1. W(NtBu)2(NMe2)2 adsorbed on bare Co(0001), molecular adsorption, coverage 0.68 nm⁻²: vdW-DF2 closest bonding distance of adsorbate N to surface Co 2.19 Å
2. H-capped Si<sub>0.5</sub>Ge<sub>0.5</sub>(100)-(2×1) (one H per dimer atom) after uptake of 1.6 HCl per nm², removal of one surface atom as SiH2(g), cell area 1.23 nm²: r2SCAN+rVV10 (remark: not checked against measurements; a rebuilt layer, which a real surface needn't reach; an upper bound; one random arrangement of the alloy) lowest removal energy found among the sites, with any ligands supplied by the surface 4.60 eV
3. AlN (space group P6<sub>3</sub>mc), slip by 1/3[-12-10] on the (10-10) plane, glide-plane interlayer distance 1.78 Å, biaxially stretched by 2% parallel to the slip plane: DFT-r2SCAN (remark: not checked against measurements) unstable SFE with out-of-plane relaxation only 2990 mJ/m², fractional slip displacement at the energy maximum, relaxed only along the plane normal 0.5, maximum restoring stress, relaxation along the plane normal only 30.45 GPa
4. a-InGaZnO<sub>4</sub> at a low density of 5.24 g/cm³, O atom (bonded to 2 In and 2 Zn at 1.97 to 2.23 Å), quenched structure 4, no defects: r2SCAN with semicore states (remark: such values missed their lab check; a learned potential made the glass) ¹⁷O quadrupolar coupling constant C_Q -2.02 MHz